We ran r2SCAN on BaZnIn6 [P4/mmm] and found that its density is 6.69 g/cm³.

When Fe2Ni3Ir5 [C2/m] is calculated with r2SCAN, the elastic constant (C46) is -0.9 GPa.